DFT results

DFT (LDA) run on Ga₄AsPSb₂ (I4̄) (remark: without LO-TO splitting) finished: highest Γ-point phonon frequency = 350 cm-1
DFT (r2SCAN) run on ordered Cd₀.₇₅Hg₀.₂₅Te (R3m) (remark: without LO-TO splitting) finished: highest Γ-point phonon frequency = 154 cm-1
DFT (r2SCAN) run on AgGeTaO5 (C2/c) (remark: without LO-TO splitting) finished: highest Γ-point phonon frequency = 942 cm-1
hybrid DFT (HSE06) run on TiNb₂Mo₃ (Cmmm) (remark: without LO-TO splitting) finished: highest Γ-point phonon frequency = 268 cm-1